First-principles data

decomposition of *CHNC to *CH and *CN over ScSi(010) terminated by both Sc and Si (lattice constants c < a < b) by harmonic transition-state theory on r²SCAN+rVV10//rev-vdW-DF2 (remark: the same calculation in rev-vdW-DF2 missed its lab check on barriers) => log10 of the forward rate constant in s⁻¹ (200 °C) 4.2, log10 of the forward rate constant in s⁻¹ (300 °C) 5.8, log10 of the forward rate constant in s⁻¹ (400 °C) 6.9, log10 of the backward rate constant in s⁻¹ (300 °C, per site at unit coverages) -6.3